Computed values

crystal, system, theory, net unpaired spin on all oxygen atoms combined [electrons], net unpaired spin on all silicon atoms combined [electrons], net unpaired spin on all vanadium atoms combined [electrons]
low quartz (SiO2), "vanadium on the Si site, charge -1, spin 1, about C2 symmetry", r2SCAN on HSE06 geometries, 0.18, 0.02, 1.80